First-principles data

La1 Mg3 Pt1 in P2$_1$/m, #11 by r²SCAN -> lightness in the CIE L*a*b* color space 84, color coordinate a* 1, CIELAB b* (+ yellow, − blue) 4, chroma in the CIE L*a*b* colour space 4
V6SiSb in Pm-3 by r²SCAN -> lightness in the CIE L*a*b* color space 82, color coordinate a* 2, CIELAB b* (+ yellow, − blue) 1, chroma in the CIE L*a*b* colour space 2